{"compound": "MgCdAt4", "space_group": "I-4, No. 82", "system": "(3+3) SL", "method": "r²SCAN", "formation energy [eV/atom]": -1.03}
{"compound": "Ni4In3Sn3", "space_group": "P2/c, No. 13", "system": "(2+2) SL", "method": "PET-OMat-S (machine-learned potential)", "formation energy [eV/atom]": -0.13}